DFT-PBEsol predicts that the (010) surface of SrRh2B2 [Fddd] (9.3 Å film) has a D(E) averaged from about 0.2 eV below to about 0.2 eV above EF of 0.447 states/eV per atom.
DFT-PBEsol gives RhTi2Si2(100) [P4/mbm, no. 127] (6.1 Å slab) a D(E) averaged from about 0.2 eV below to about 0.2 eV above EF of 0.814 states/eV per atom.
DFT (LDA) predicts that TaH2 [Fm-3m] has a D(E) averaged from about 0.2 eV below to about 0.2 eV above EF of 0.346 states/eV per atom and a Fermi-surface average of vF of 5.635 10⁵ m/s.
r2SCAN+SOC predicts that RhNb2(100) [I4/mcm, no. 140] (9.3 Å slab) has a D(E) averaged from about 0.2 eV below to about 0.2 eV above EF of 1.089 states/eV per atom.
DFT (LDA) predicts that Sn2AuNi(100) [Pmmn, no. 59] (5.8 Å slab) (remark: doubtful) has a D(E) averaged from about 0.2 eV below to about 0.2 eV above EF of 0.619 states/eV per atom.
DFT (r2SCAN) gives the (001) surface of UTcC2 [Pnma] (11.0 Å film) a D(E) averaged from about 0.2 eV below to about 0.2 eV above EF of 1.308 states/eV per atom.
MGGAC gives Sn2GaAu2(010) [Cmc21, no. 36] (19.4 Å slab) a D(E) averaged from about 0.2 eV below to about 0.2 eV above EF of 0.270 states/eV per atom.
DFT-PBEsol gives a (110) film of TiTaMnIr (about 9 Å thick, with Pt for the outermost Ir) a D(E) averaged from about 0.2 eV below to about 0.2 eV above EF of 0.596 states/eV per atom.
SCAN+rVV10 gives NbTiSi4(001) [C2/m, no. 12] (21.5 Å slab) a D(E) averaged from about 0.2 eV below to about 0.2 eV above EF of 0.403 states/eV per atom.
DFT-PBEsol predicts that GaNi2Y2(010) [Immm, no. 71] (5.3 Å slab) has a D(E) averaged from about 0.2 eV below to about 0.2 eV above EF of 1.002 states/eV per atom.
DFT-PBEsol predicts that a (110) slab of praseodymium chromate(V) [I41/amd, no. 141] (10.2 Å slab) has a D(E) averaged from about 0.2 eV below to about 0.2 eV above EF of 1.235 states/eV per atom, a spin polarisation near the Fermi level of 99.99 % and a maximum site-projected spin moment of 1.824 μB.
DFT (r2SCAN) predicts that a (010)-oriented slab of IrTi (~8 Å thick ({110} of the parent tetragonal lattice)) has a D(E) averaged from about 0.2 eV below to about 0.2 eV above EF of 0.795 states/eV per atom.
HISS predicts that the (001) surface of RuIr [Pmma] (18.8 Å film) (remark: doubtful) has a D(E) averaged from about 0.2 eV below to about 0.2 eV above EF of 0.773 states/eV per atom.
DFT (r2SCAN) gives InCuPdHf(110) [F-43m, no. 216] (11.3 Å slab) a D(E) averaged from about 0.2 eV below to about 0.2 eV above EF of 0.508 states/eV per atom.
r2SCAN+D3(BJ) predicts that Ga6ZnCa2 [C2/m, no. 12] has a D(E) averaged from about 0.2 eV below to about 0.2 eV above EF of 0.304 states/eV per atom.
hybrid DFT (HSE06) predicts that Cd2SeTe [P4/nmm] has a D(E) averaged from about 0.2 eV below to about 0.2 eV above EF of 0.129 states/eV per atom.
hybrid DFT (HSE06) predicts that InAg2Sr2(010) [C2/c, no. 15] (12.2 Å slab) has a D(E) averaged from about 0.2 eV below to about 0.2 eV above EF of 0.606 states/eV per atom.
hybrid DFT (HSE06) gives RhMnHf2 [Fm-3m, no. 225] a D(E) averaged from about 0.2 eV below to about 0.2 eV above EF of 0.213 states/eV per atom and a Fermi-surface average of vF of 3.295 10⁵ m/s.
vdW-DF-cx gives Zr3N [R-3c] a D(E) averaged from about 0.2 eV below to about 0.2 eV above EF of 0.823 states/eV per atom.
vdW-DF3-opt2 predicts that 211 MAX phase AlHf2C(11-20) (8.1 Å slab) has a D(E) averaged from about 0.2 eV below to about 0.2 eV above EF of 0.732 states/eV per atom.
DFT (r2SCAN) predicts that a (110) film of La3PdZn (about 10 Å thick (on the ordered crystal's own axes), with Y for the outermost La) has a D(E) averaged from about 0.2 eV below to about 0.2 eV above EF of 0.812 states/eV per atom.
DFT (r2SCAN) predicts that a (001)-oriented slab of Sn2In (~7 Å thick) (remark: doubtful) has a D(E) averaged from about 0.2 eV below to about 0.2 eV above EF of 0.649 states/eV per atom.
DFT-PBEsol predicts that PtTi6Ge2(10-10) [P-62m, no. 189] (6.2 Å slab) has a D(E) averaged from about 0.2 eV below to about 0.2 eV above EF of 1.484 states/eV per atom.
optPBE-vdW predicts that In2Cu2AgNi(11-20) [P3m1, no. 156] (8.8 Å slab) has a D(E) averaged from about 0.2 eV below to about 0.2 eV above EF of 0.437 states/eV per atom.
r2SCAN+SOC gives W5V3 [P4/mmm, no. 123] a D(E) averaged from about 0.2 eV below to about 0.2 eV above EF of 0.524 states/eV per atom.
SG4 predicts that Nb3ZrC2N2(110) [P4/mmm, no. 123] (11.1 Å slab) (remark: doubtful) has a D(E) averaged from about 0.2 eV below to about 0.2 eV above EF of 0.353 states/eV per atom.
rVV10 predicts that a two-dimensional structure of monoclinic 1T'-tungsten ditelluride (2-layer) has a D(E) averaged from about 0.2 eV below to about 0.2 eV above EF of 0.189 states/eV per atom.
DFT (LDA) gives RuTa5 [C2/m, no. 12] a D(E) averaged from about 0.2 eV below to about 0.2 eV above EF of 0.694 states/eV per atom.
TM predicts that AlZn3 [R-3m, no. 166] has a D(E) averaged from about 0.2 eV below to about 0.2 eV above EF of 0.302 states/eV per atom and a Fermi-surface average of vF of 10.70 10⁵ m/s.
DFT-PBEsol predicts that the (001) surface of tetragonal CsO2 [I4/mmm] (10.7 Å film) has a D(E) averaged from about 0.2 eV below to about 0.2 eV above EF of 2.320 states/eV per atom.
SCAN+rVV10 predicts that ZrHfSbAs [P-6m2, no. 187] has a D(E) averaged from about 0.2 eV below to about 0.2 eV above EF of 0.258 states/eV per atom.
DFT (r2SCAN) gives the (100) surface of HfTiCu [P4/nmm] (7.6 Å film) a D(E) averaged from about 0.2 eV below to about 0.2 eV above EF of 0.967 states/eV per atom.